First-principles data

| Crystal | Symmetry | System | Functional | Calculated bandgap energy [eV] |
|---|---|---|---|---|
| TiNbCu intermetallic | #129 | - | vdW-DF2 | 0.00 |
| Ga2AlNP2 | #44 | -1% biaxial strain in the (001) plane | DFT-HSE06 | 1.09 |